r2SCAN+rVV10 gives InCeNa<sub>2</sub>Se<sub>4</sub> (space group #10) a formation energy per atom of -1.44 eV/atom. r2SCAN+rVV10 gives C11H11NO4S (space group P-1) a formation energy per atom of -0.27 eV/atom. r²SCAN predicts that PuRb<sub>3</sub>Cs<sub>2</sub>O<sub>6</sub> (space group #12) has a formation energy per atom of -2.04 eV/atom. r2SCAN+U predicts that Sn<sub>3</sub>Fe<sub>5</sub>Ca<sub>3</sub>O<sub>16</sub> (space group #6) has a formation energy per atom of -2.12 eV/atom. r2SCAN+rVV10 gives Ba<sub>3</sub>Si<sub>2</sub>P<sub>4</sub> (space group #15) a formation energy per atom of -0.92 eV/atom. r²SCAN predicts that In<sub>3</sub>Ti<sub>2</sub> (space group #83) has a formation energy per atom of -0.21 eV/atom. r2SCAN+U gives Fe<sub>2</sub>Sr<sub>2</sub>O<sub>5</sub> (space group #69) a formation energy per atom of -2.39 eV/atom. In the lab, Fe2Sr2O5 (Ima2) shows a formation enthalpy of -509.6 kcal/mol (298 K). r²SCAN predicts that Ba3Rh7Si2 (space group R-3m) has a formation energy per atom of -0.56 eV/atom. r²SCAN gives Zn<sub>3</sub>PdNi<sub>2</sub>Zr<sub>3</sub> (space group #189) a formation energy per atom of -0.51 eV/atom. r2SCAN+rVV10 gives Rb8As2Te (space group Immm) a formation energy per atom of -0.63 eV/atom. r2SCAN+U predicts that CrScLi<sub>4</sub>O<sub>6</sub> (space group #5) has a formation energy per atom of -2.47 eV/atom. r²SCAN predicts that BaLaSi4N7 (space group P63mc) has a formation energy per atom of -1.36 eV/atom. r2SCAN+rVV10 predicts that PdK<sub>2</sub>As<sub>2</sub>Se<sub>6</sub> (space group #147) has a formation energy per atom of -0.58 eV/atom. r²SCAN gives Pt<sub>2</sub>LaCa<sub>3</sub> (space group #26) a formation energy per atom of -0.82 eV/atom. r²SCAN gives InAg<sub>5</sub>Mg<sub>4</sub> (space group #123) a formation energy per atom of -0.18 eV/atom. r²SCAN predicts that Sr2Pd4Zn3Ge (space group P-4m2) has a formation energy per atom of -0.61 eV/atom. r²SCAN gives CsNbO<sub>8</sub>P<sub>2</sub> (space group #14) a formation energy per atom of -2.60 eV/atom. r²SCAN predicts that Al<sub>5</sub>Pt<sub>2</sub>Ca (space group #71) has a formation energy per atom of -0.87 eV/atom. r²SCAN predicts that MgPbNa<sub>2</sub>F<sub>6</sub> (space group #146) has a formation energy per atom of -3.06 eV/atom. r2SCAN+rVV10 predicts that PuRb<sub>2</sub>I<sub>2</sub>Cl<sub>4</sub> (space group #12) has a formation energy per atom of -1.99 eV/atom. r²SCAN gives Pd<sub>3</sub>CaSi<sub>2</sub> (space group #74) a formation energy per atom of -0.82 eV/atom. r²SCAN predicts that NiSr<sub>2</sub>As<sub>2</sub> (space group #12) has a formation energy per atom of -1.01 eV/atom. r²SCAN gives Ga<sub>3</sub>CoY<sub>4</sub> (space group #25) a formation energy per atom of -0.54 eV/atom. r2SCAN+U gives InCoCsF<sub>6</sub> (space group #74) a formation energy per atom of -2.76 eV/atom. r2SCAN+U predicts that Ti<sub>4</sub>MnNiZnMgO<sub>12</sub> (space group #1) has a formation energy per atom of -2.81 eV/atom. r²SCAN predicts that Pt<sub>2</sub>Nb<sub>3</sub>Ti<sub>4</sub> (space group #164) has a formation energy per atom of -0.53 eV/atom. r²SCAN predicts that SnIr<sub>4</sub>Mg<sub>5</sub> (space group #12) has a formation energy per atom of -0.34 eV/atom. r2SCAN+rVV10 gives Ba6P2NF3 (space group C2/m) a formation energy per atom of -2.17 eV/atom. r²SCAN predicts that SrMg3GeN4 (space group I41/a) has a formation energy per atom of -0.90 eV/atom. r2SCAN+U+rVV10 predicts that MnHClF2 (space group P21/m) has a formation energy per atom of -2.00 eV/atom. r²SCAN predicts that Au<sub>3</sub>IrBa<sub>6</sub> (space group #14) has a formation energy per atom of -0.55 eV/atom. r2SCAN+rVV10 predicts that Pu<sub>2</sub>AsI<sub>2</sub> (space group #164) has a formation energy per atom of -1.44 eV/atom.